Relaxed structures from a DFT study of C on Ga's site in Ga7AlAs8 (F-43m)

They can include metastable forms and reference structures, such as a clean host or a free molecule. Learned potentials proposed many of the starting structures, and made any amorphous part.

A periodic cell (Al4As32CGa27, charge -1), relaxed in r2SCAN with forces of up to 0.27 eV/Å left:
64
Lattice="0 11.3396 0 -11.3396 0 0 0 0 11.3396" pbc="T T T"
Ga -8.583 2.755 0.031
Ga -2.802 2.781 0.008
Ga -5.694 5.646 0.005
Ga -8.559 8.537 0.007
C -0.035 11.306 0.009
As -1.231 1.299 1.211
As -10.041 10.108 1.21
As -7.085 1.404 1.419
As -4.235 4.239 1.404
As -9.935 4.254 1.418
As -7.102 7.105 1.404
As -1.419 7.1 1.4
As -4.241 9.922 1.401
Ga -2.769 0.024 2.751
Ga -5.665 2.836 2.828
Ga -0.018 2.777 2.778
Ga -8.505 5.674 2.827
Ga -2.838 5.672 2.821
Ga -5.668 8.502 2.822
Ga -11.315 8.57 2.751
Ga -8.563 11.321 2.777
As -9.937 1.402 4.242
As -4.24 1.402 4.225
As -1.419 4.234 4.21
As -9.936 7.1 4.225
As -4.26 7.08 4.246
As -7.107 9.922 4.209
As -1.417 9.922 4.221
As -7.093 4.247 4.253
Ga -2.84 2.835 5.647
Ga -8.504 8.501 5.647
Ga -8.52 2.82 5.668
Ga -0.027 5.646 5.671
Al -5.677 5.662 5.667
Ga -2.836 8.504 5.653
Ga -5.695 11.313 5.671
Al -0.013 11.327 5.658
As -7.139 1.393 7.12
As -1.433 1.405 7.071
As -9.947 4.201 7.119
As -4.263 4.243 7.083
As -7.096 7.076 7.082
As -1.417 7.107 7.086
As -9.934 9.908 7.071
As -4.235 9.922 7.086
Ga -5.687 2.817 8.503
Ga -8.522 5.653 8.503
Ga -2.837 5.674 8.491
Ga -5.666 8.502 8.491
Ga -0.015 8.54 8.541
Ga -2.802 11.325 8.54
Ga -0.05 2.757 8.569
Ga -8.582 11.29 8.57
As -4.258 1.406 9.923
As -7.14 4.2 9.926
As -1.434 4.251 9.924
As -9.936 7.081 9.922
As -4.242 7.097 9.918
As -7.089 9.905 9.925
As -1.231 10.111 10.017
As -10.13 1.21 10.112
Al -0.012 5.665 11.336
Ga -2.77 8.572 11.294
Al -5.675 11.328 11.335

A periodic cell (Al4As32CGa27, charge +1), relaxed in HSE06:
64
Lattice="0 11.3396 0 -11.3396 0 0 0 0 11.3396" pbc="T T T"
Ga -8.565 2.775 0.039
Ga -5.669 5.671 0.001
Al -0.009 5.665 0.004
Ga -2.781 8.558 0.041
Al -5.675 11.332 0.006
C -0.012 11.328 0.005
As -1.22 1.218 1.215
As -10.122 10.12 1.216
As -7.072 1.424 1.417
As -4.212 4.21 1.395
As -9.917 4.268 1.416
As -7.13 7.127 1.395
As -1.426 7.069 1.423
As -4.27 9.914 1.423
Ga -8.565 0.052 2.774
Ga -11.287 2.774 2.774
Ga -5.653 2.842 2.834
Ga -8.498 5.686 2.834
Ga -2.846 5.651 2.841
Ga -5.689 8.495 2.84
Ga -0.044 8.558 2.778
Ga -2.782 11.296 2.777
As -4.215 1.402 4.21
As -1.399 4.211 4.208
As -7.087 4.252 4.248
As -9.937 7.125 4.209
As -7.129 9.94 4.209
As -9.924 1.415 4.274
As -4.263 7.078 4.258
As -1.427 9.914 4.266
Ga -2.839 2.842 5.648
Ga -8.499 8.5 5.648
Ga -8.5 2.839 5.682
Al -5.677 5.663 5.672
Ga -0.007 5.671 5.666
Ga -2.846 8.495 5.685
Ga -5.669 11.333 5.665
Al -0.008 11.331 5.669
As -7.123 1.399 7.121
As -1.42 1.424 7.065
As -9.94 4.216 7.12
As -4.252 4.253 7.082
As -7.087 7.087 7.082
As -1.401 7.128 7.127
As -9.916 9.92 7.066
As -4.212 9.94 7.127
Ga -5.685 2.84 8.496
Ga -8.5 5.655 8.495
Ga -2.839 5.685 8.494
Ga -5.654 8.5 8.494
Ga -2.778 0.055 8.56
Ga -0.043 2.775 8.559
Ga -11.285 8.561 8.561
Ga -8.565 11.296 8.559
As -4.28 1.414 9.92
As -7.125 4.216 9.936
As -1.42 4.268 9.912
As -9.924 7.061 9.921
As -4.213 7.127 9.933
As -7.071 9.921 9.912
As -10.129 1.211 10.125
As -1.22 10.119 10.117
Ga -2.779 2.774 11.282
Ga -8.565 8.562 11.282

A periodic cell (Al4As32CGa27, net moment 1 μB), relaxed in HSE06:
64
Lattice="0 11.3396 0 -11.3396 0 0 0 0 11.3396" pbc="T T T"
Ga -8.575 2.766 0.046
Ga -5.678 5.662 0.008
Al -0.008 5.669 0.003
Ga -2.767 8.573 0.002
Al -5.671 11.332 0.003
C -0.012 11.328 0.007
As -1.221 1.266 1.216
As -10.074 10.119 1.216
As -7.07 1.418 1.423
As -4.217 4.222 1.398
As -9.922 4.27 1.423
As -7.118 7.123 1.398
As -1.419 7.089 1.416
As -4.25 9.921 1.416
Ga -8.561 0.021 2.776
Ga -11.319 2.778 2.777
Ga -5.651 2.842 2.837
Ga -8.498 5.688 2.837
Ga -2.839 5.662 2.833
Ga -5.678 8.501 2.833
Ga -0.005 8.574 2.763
Ga -2.766 11.335 2.763
As -4.222 1.397 4.218
As -1.403 4.224 4.211
As -9.943 7.118 4.218
As -7.116 9.937 4.212
As -1.419 9.92 4.248
As -9.927 1.412 4.263
As -7.09 4.25 4.254
As -4.258 7.082 4.254
Ga -2.841 2.842 5.646
Ga -8.497 8.499 5.646
Ga -8.509 2.831 5.684
Al -5.675 5.665 5.671
Ga -0.013 5.661 5.673
Ga -2.838 8.502 5.674
Ga -5.679 11.327 5.673
Al -0.007 11.333 5.667
As -7.132 1.393 7.129
As -1.428 1.419 7.066
As -9.946 4.208 7.129
As -4.257 4.25 7.086
As -7.09 7.082 7.085
As -1.402 7.123 7.112
As -9.922 9.912 7.065
As -4.218 9.937 7.113
Ga -5.688 2.832 8.504
Ga -8.507 5.652 8.504
Ga -2.841 5.689 8.493
Ga -5.651 8.499 8.494
Ga -2.781 0.021 8.557
Ga -0.049 2.765 8.569
Ga -11.319 8.559 8.557
Ga -8.575 11.291 8.569
As -4.268 1.412 9.923
As -7.133 4.206 9.943
As -1.427 4.269 9.916
As -9.927 7.072 9.923
As -4.222 7.118 9.939
As -7.071 9.913 9.916
As -10.124 1.216 10.12
As -1.22 10.12 10.07
Ga -2.781 2.778 11.314
Ga -8.562 8.559 11.314

A periodic cell (Al4As32CGa27, charge -1), relaxed in HSE06:
64
Lattice="0 11.3396 0 -11.3396 0 0 0 0 11.3396" pbc="T T T"
Ga -2.84 8.48 0.016
C -0.623 10.699 0.605
As -1.306 1.089 1.289
As -10.23 10.012 1.29
As -7.104 1.428 1.353
As -9.891 4.216 1.352
As -4.199 4.186 1.363
As -1.429 7.042 1.411
As -7.133 7.121 1.362
As -4.278 9.891 1.411
Ga -8.594 0.02 2.712
Ga -11.299 2.726 2.712
Ga -5.663 2.812 2.785
Ga -2.837 5.618 2.818
Ga -8.507 5.656 2.785
Ga -5.701 8.483 2.818
Ga -0.033 8.479 2.821
Ga -2.84 11.287 2.821
As -9.924 1.395 4.245
As -4.239 1.407 4.219
As -1.382 4.188 4.181
As -7.068 4.252 4.201
As -9.912 7.081 4.22
As -4.251 7.068 4.233
As -7.131 9.939 4.181
As -1.43 9.89 4.258
Ga -8.484 2.836 5.624
Ga -2.805 2.812 5.644
Ga -11.338 5.663 5.639
Al -5.664 5.656 5.645
Ga -8.507 8.515 5.644
Ga -5.657 11.322 5.639
Ga -2.836 8.483 5.682
Al -0.008 11.313 5.665
As -7.06 1.422 7.042
As -9.898 4.26 7.041
As -4.22 4.252 7.049
As -7.068 7.099 7.05
As -1.371 1.429 7.085
As -1.38 7.123 7.115
As -9.89 9.95 7.085
As -4.197 9.939 7.114
Ga -8.533 0.115 8.513
Ga -11.205 2.787 8.513
Ga -5.643 2.837 8.466
Ga -8.484 5.676 8.466
Ga -2.804 5.657 8.488
Ga -5.663 8.516 8.488
Ga -2.729 0.021 8.577
Ga -11.298 8.592 8.577
As -4.264 1.395 9.905
As -1.371 4.216 9.872
As -7.06 4.259 9.881
As -9.924 7.056 9.906
As -4.239 7.081 9.893
As -7.104 9.949 9.871
As -10.028 1.292 10.009
As -1.308 10.012 10.214
Ga -8.532 2.786 11.187
Ga -2.729 2.724 11.28
Al -0.007 5.636 11.328
Ga -5.657 5.662 11.32
Ga -8.595 8.591 11.28
Al -5.684 11.313 11.327

A periodic cell (Al4As32CGa27, charge -1, net moment 2 μB), relaxed in HSE06 with forces of up to 0.12 eV/Å left:
64
Lattice="0 11.3396 0 -11.3396 0 0 0 0 11.3396" pbc="T T T"
C -0.326 10.993 0.308
As -1.289 1.159 1.272
As -10.161 10.031 1.272
As -7.106 1.416 1.368
As -9.904 4.213 1.369
As -4.207 4.19 1.374
As -7.129 7.113 1.374
As -1.429 7.051 1.41
As -4.269 9.892 1.411
Ga -8.589 0.005 2.736
Ga -11.314 2.728 2.737
Ga -5.666 2.809 2.794
Ga -2.839 5.622 2.823
Ga -8.512 5.655 2.793
Ga -5.698 8.482 2.824
Ga -0.011 8.495 2.803
Ga -2.823 11.309 2.805
As -4.239 1.397 4.219
As -7.077 4.244 4.213
As -1.391 4.188 4.189
As -9.925 7.078 4.22
As -4.256 7.065 4.235
As -7.13 9.931 4.191
As -1.429 9.888 4.247
As -9.93 1.386 4.254
Ga -8.493 2.828 5.64
Ga -2.814 2.808 5.646
Ga -0.016 5.656 5.646
Ga -8.512 8.505 5.644
Ga -5.662 11.307 5.646
Al -5.67 5.651 5.653
Ga -2.84 8.478 5.679
Al -0.013 11.306 5.668
As -7.074 1.402 7.051
As -1.386 1.418 7.088
As -9.916 4.248 7.052
As -4.234 4.239 7.06
As -7.081 7.088 7.061
As -1.389 7.115 7.114
As -9.9 9.934 7.087
As -4.206 9.928 7.112
Ga -8.543 0.08 8.525
Ga -11.243 2.78 8.523
Ga -5.664 2.823 8.474
Ga -8.493 5.656 8.476
Ga -2.814 5.656 8.491
Ga -5.662 8.504 8.493
Ga -2.754 0.006 8.57
Ga -11.313 8.569 8.572
As -4.27 1.389 9.913
As -7.07 4.246 9.898
As -1.389 4.216 9.885
As -9.93 7.049 9.911
As -4.237 7.078 9.908
As -7.107 9.929 9.883
As -10.039 1.285 10.02
As -1.291 10.031 10.144
Ga -8.542 2.777 11.223
Ga -2.754 2.73 11.297
Al -0.01 5.632 11.333
Ga -5.664 5.655 11.338
Ga -2.823 8.497 11.336
Ga -8.59 8.565 11.297
Al -5.689 11.307 11.331

A periodic cell (Al4As32CGa27, charge +1), relaxed in DD-RSH-CAM with forces of up to 0.12 eV/Å left:
64
Lattice="0 11.3396 0 -11.3396 0 0 0 0 11.3396" pbc="T T T"
Ga -8.568 2.773 0.035
Ga -5.669 5.671 0.001
Al -0.01 5.664 0.005
Ga -2.779 8.56 0.038
Al -5.676 11.331 0.007
C -0.012 11.328 0.005
As -1.217 1.214 1.212
As -10.126 10.123 1.212
As -7.07 1.422 1.414
As -4.21 4.209 1.393
As -9.919 4.27 1.414
As -7.131 7.129 1.393
As -1.423 7.068 1.421
As -4.271 9.916 1.42
Ga -8.569 0.049 2.771
Ga -11.291 2.771 2.771
Ga -5.652 2.842 2.834
Ga -2.845 5.65 2.841
Ga -8.498 5.687 2.834
Ga -5.69 8.495 2.84
Ga -0.04 8.56 2.776
Ga -2.78 11.3 2.775
As -4.214 1.401 4.209
As -1.397 4.209 4.207
As -7.085 4.254 4.249
As -9.939 7.125 4.208
As -7.131 9.941 4.207
As -9.928 1.412 4.277
As -4.266 7.075 4.261
As -1.425 9.916 4.267
Ga -2.839 2.841 5.647
Ga -8.499 8.5 5.647
Ga -8.5 2.839 5.683
Al -5.677 5.662 5.673
Ga -0.007 5.672 5.666
Ga -2.845 8.495 5.686
Ga -5.668 11.332 5.665
Al -0.01 11.33 5.67
As -7.123 1.397 7.121
As -1.417 1.423 7.064
As -9.942 4.215 7.12
As -4.253 4.255 7.08
As -7.085 7.086 7.079
As -1.399 7.13 7.129
As -9.918 9.923 7.064
As -4.21 9.942 7.129
Ga -5.686 2.84 8.496
Ga -8.501 5.654 8.495
Ga -2.839 5.687 8.495
Ga -5.653 8.5 8.494
Ga -2.774 0.051 8.563
Ga -0.039 2.772 8.562
Ga -11.288 8.565 8.564
Ga -8.568 11.301 8.563
As -4.282 1.41 9.924
As -7.125 4.215 9.938
As -1.417 4.27 9.914
As -9.928 7.058 9.925
As -4.212 7.128 9.935
As -7.069 9.924 9.913
As -10.132 1.208 10.127
As -1.217 10.123 10.121
Ga -2.776 2.77 11.285
Ga -8.568 8.566 11.285

A periodic cell (Al4As32CGa27, net moment 1 μB), relaxed in DD-RSH-CAM with forces of up to 0.14 eV/Å left:
64
Lattice="0 11.3396 0 -11.3396 0 0 0 0 11.3396" pbc="T T T"
Ga -8.579 2.762 0.041
Ga -5.679 5.662 0.007
Al -0.009 5.668 0.004
Al -5.671 11.331 0.004
C -0.012 11.328 0.007
As -1.218 1.262 1.213
As -10.078 10.122 1.213
As -7.068 1.417 1.42
As -4.217 4.221 1.396
As -9.924 4.271 1.42
As -7.119 7.123 1.396
As -1.417 7.089 1.414
As -4.25 9.923 1.413
Ga -8.564 0.018 2.773
Ga -2.764 0 2.76
Ga -11.322 2.775 2.773
Ga -5.65 2.841 2.837
Ga -8.499 5.689 2.837
Ga -2.838 5.662 2.832
Ga -5.678 8.503 2.832
Ga 0 8.576 2.76
As -4.222 1.395 4.217
As -1.401 4.223 4.211
As -9.944 7.118 4.217
As -7.118 9.938 4.211
As -1.417 9.923 4.247
As -9.93 1.409 4.265
As -7.088 4.252 4.255
As -4.261 7.079 4.257
Ga -2.841 2.841 5.645
Ga -8.499 8.499 5.645
Ga -8.509 2.831 5.684
Al -5.676 5.663 5.672
Ga -0.011 5.661 5.674
Ga -2.837 8.503 5.674
Ga -5.679 11.328 5.673
Al -0.009 11.332 5.667
As -7.134 1.391 7.13
As -1.425 1.418 7.064
As -9.948 4.206 7.13
As -4.258 4.252 7.084
As -7.088 7.081 7.083
As -1.401 7.123 7.114
As -9.923 9.916 7.064
As -4.218 9.939 7.114
Ga -5.688 2.832 8.504
Ga -8.508 5.652 8.504
Ga -2.841 5.69 8.495
Ga -5.651 8.498 8.495
Ga -2.777 0.018 8.559
Ga -0.044 2.762 8.573
Ga -11.322 8.563 8.56
Ga -8.579 11.296 8.573
As -4.27 1.409 9.926
As -7.135 4.204 9.945
As -1.424 4.27 9.918
As -9.931 7.07 9.926
As -4.221 7.119 9.941
As -7.069 9.917 9.918
As -10.127 1.213 10.123
As -1.218 10.123 10.074
Ga -2.777 2.775 11.317
Ga -8.564 8.563 11.317
Ga -2.764 8.576 11.337

A periodic cell (Al4As32CGa27, charge -1), relaxed in DD-RSH-CAM:
64
Lattice="0 11.3396 0 -11.3396 0 0 0 0 11.3396" pbc="T T T"
Ga -2.838 8.482 0.012
C -0.637 10.685 0.618
As -1.299 1.091 1.281
As -7.1 1.426 1.349
As -9.893 4.219 1.349
As -10.228 10.02 1.283
As -4.196 4.185 1.36
As -1.426 7.041 1.407
As -7.134 7.124 1.36
As -4.28 9.894 1.407
Ga -8.594 0.017 2.707
Ga -11.301 2.725 2.706
Ga -5.663 2.814 2.784
Ga -2.836 5.619 2.818
Ga -8.506 5.657 2.783
Ga -5.7 8.483 2.818
Ga -0.03 8.481 2.819
Ga -2.838 11.291 2.819
As -9.928 1.391 4.245
As -4.239 1.408 4.219
As -1.379 4.187 4.178
As -7.064 4.256 4.203
As -9.911 7.081 4.22
As -4.254 7.066 4.235
As -7.132 9.941 4.178
As -1.426 9.894 4.26
Ga -8.484 2.836 5.622
Ga -2.803 2.814 5.643
Al -5.664 5.656 5.645
Ga 0 5.662 5.641
Ga -8.505 8.517 5.644
Ga -5.658 11.321 5.641
Ga -2.836 8.484 5.682
Al -0.008 11.312 5.665
As -7.064 1.422 7.046
As -9.899 4.256 7.045
As -4.221 4.256 7.046
As -7.064 7.098 7.046
As -1.368 1.428 7.081
As -1.377 7.125 7.116
As -4.194 9.942 7.115
As -9.892 9.953 7.082
Ga -8.541 0.117 8.521
Ga -11.204 2.779 8.521
Ga -5.641 2.836 8.466
Ga -8.484 5.678 8.466
Ga -2.802 5.658 8.487
Ga -5.662 8.518 8.487
Ga -2.724 0.018 8.577
Ga -11.301 8.597 8.577
As -4.264 1.391 9.909
As -1.368 4.219 9.873
As -7.064 4.255 9.882
As -9.928 7.056 9.91
As -4.239 7.081 9.892
As -7.101 9.952 9.873
As -10.051 1.27 10.032
As -1.3 10.02 10.212
Ga -8.54 2.778 11.186
Ga -2.724 2.724 11.283
Al -0.008 5.636 11.328
Ga -5.658 5.661 11.321
Ga -8.595 8.596 11.283
Al -5.684 11.312 11.327

A periodic cell (Al4As32CGa27, charge -1, net moment 2 μB), relaxed in DD-RSH-CAM with forces of up to 0.12 eV/Å left:
64
Lattice="0 11.3396 0 -11.3396 0 0 0 0 11.3396" pbc="T T T"
Ga -5.663 5.656 -0.001
C -0.33 10.989 0.312
As -1.285 1.16 1.267
As -10.16 10.035 1.268
As -7.105 1.416 1.364
As -9.905 4.213 1.365
As -4.205 4.189 1.371
As -1.425 7.05 1.407
As -7.131 7.115 1.371
As -4.269 9.896 1.408
Ga -8.59 0.002 2.731
Ga -11.317 2.727 2.732
Ga -5.665 2.809 2.793
Ga -2.837 5.621 2.822
Ga -8.512 5.656 2.792
Ga -5.699 8.483 2.822
Ga -0.006 8.497 2.801
Ga -2.821 11.314 2.803
As -4.239 1.397 4.219
As -7.075 4.246 4.214
As -1.388 4.187 4.188
As -9.925 7.079 4.219
As -4.259 7.062 4.238
As -7.132 9.934 4.19
As -1.426 9.892 4.247
As -9.933 1.383 4.255
Ga -8.493 2.827 5.641
Ga -2.812 2.808 5.645
Ga -0.016 5.657 5.646
Ga -8.513 8.507 5.644
Ga -5.661 11.306 5.645
Al -5.672 5.649 5.654
Ga -2.838 8.48 5.679
Al -0.014 11.306 5.669
As -7.076 1.399 7.052
As -1.382 1.418 7.087
As -9.919 4.246 7.053
As -4.235 4.242 7.058
As -7.078 7.087 7.059
As -1.387 7.116 7.115
As -9.901 9.939 7.086
As -4.205 9.931 7.114
Ga -8.55 0.086 8.532
Ga -11.237 2.773 8.53
Ga -5.665 2.823 8.474
Ga -8.494 5.655 8.477
Ga -2.813 5.657 8.492
Ga -5.662 8.505 8.494
Ga -2.749 0.003 8.571
Ga -11.316 8.573 8.573
As -4.272 1.386 9.916
As -7.072 4.244 9.902
As -1.385 4.216 9.885
As -9.933 7.048 9.914
As -4.237 7.079 9.908
As -7.106 9.934 9.883
As -10.056 1.268 10.036
As -1.287 10.035 10.143
Ga -8.55 2.77 11.217
Ga -2.749 2.729 11.3
Al -0.011 5.631 11.333
Ga -2.82 8.499 11.332
Ga -8.591 8.57 11.3
Al -5.69 11.307 11.332
